DFT results

Q: What does PBEsol give for orthorhombic Sc2GaN3 in Cmcm?
A: The E_form is -1.4 eV/atom.

Q: What does PBEsol give for rhombohedral gadolinium nickelate (GdNiO3) in R-3c?
A: The E_form is -2.3 eV/atom.

Q: What does PET-OMAD-S+D3(BJ) (machine-learned potential) give for monoclinic Ba4P2ClBr in P2/m?
A: The E_form is -1.7 eV/atom.

Task: estimate the r²SCAN result for NiCoSe2 in R-3m.
Answer: E_form 0.0 eV/atom

Q: What does MACE-MPA-0 (machine-learned potential) give for tetragonal Sc3PdC in I4/mcm?
A: The E_form is -0.6 eV/atom.

Task: estimate the PET-MAD-S 1.6 (machine-learned potential) result for W3TiC4 in Amm2.
Answer: E_form -0.3 eV/atom

Q: What does WC give for TaPt2 in Immm?
A: The E_form is -0.8 eV/atom.

Task: estimate the SevenNet-0 (machine-learned potential) result for Mg2SiSe4 in Fd-3m.
Answer: E_form -0.8 eV/atom

Q: What does r²SCAN+D3(BJ) give for orthorhombic barium magnesium fluoride (BaMgF4) in Cmcm (remark: doubtful: it includes the strain energy of another functional's geometry)?
A: The E_form is -4.0 eV/atom.

Task: estimate the MACE-MPA-0 (machine-learned potential) result for rhombohedral Mg4ZnS4Se in R3m.
Answer: E_form -1.3 eV/atom

Q: What does HSE06 give for Ba2GeO4 in Pnma?
A: The E_form is -2.5 eV/atom.

Q: What does PBEsol give for tetragonal NiIn2 in P4/mmm?
A: The E_form is -0.1 eV/atom.

Task: estimate the PET-OMat-S (machine-learned potential) result for cubic MgSc3N in Pm-3m.
Answer: E_form -0.8 eV/atom

Q: What does r²SCAN+rVV10 give for tetragonal SrAg4 in I4/mmm?
A: The E_form is -0.1 eV/atom.

Q: What does MS1 give for CaSc2TiO6 in R-3?
A: The E_form is -3.4 eV/atom.

Q: What does PBEsol give for tetragonal Er2BiN2 in I4/mmm?
A: The E_form is -0.9 eV/atom.

Task: estimate the LDA result for SiGe3S8 in I-42m.
Answer: E_form -0.5 eV/atom

Task: estimate the mBEEF result for LiPd2H in Fd-3m.
Answer: E_form -0.2 eV/atom

Q: What does r²SCAN+SOC give for orthorhombic HfMoGa in Imma?
A: The E_form is -0.4 eV/atom.

Task: estimate the PBEsol result for tetragonal BaFeCoP2 in I-4m2.
Answer: E_form -1.0 eV/atom

Q: What does rMS-RPBEl give for monoclinic Ba2Mg4Se5S in C2?
A: The E_form is -1.5 eV/atom.

Q: What does optB88-vdW give for tetragonal NbPt3 in P4/mmm (remark: doubtful: it includes the strain energy of another functional's geometry)?
A: The E_form is -0.4 eV/atom.

Task: estimate the PET-OMat-S (machine-learned potential) result for cubic Na2HgTe in Fm-3m.
Answer: E_form -0.7 eV/atom

Task: estimate the HSE06 result for tetragonal TiZrIn in I4mm.
Answer: E_form -0.2 eV/atom